DFT results

r²SCAN + Landauer transport predicts that Ta at the Σ3 (112)[1-10] CTB in BCC Mo (substituting for Mo, 2.74 solute atoms per nm²) (remark: this method missed its lab check on pure metals' clean boundaries; the solute hardly binds there; the solute's site lies off the boundary plane; may not be converged) has a solute contribution to the specific grain boundary resistance of 0.073 fΩ m², a resistance-area product of 0.733 fΩ m², an average electron reflection coefficient of 46.8 % and a Landauer conductance per unit cross-sectional area of 0.6382 ×10¹⁵ S/m².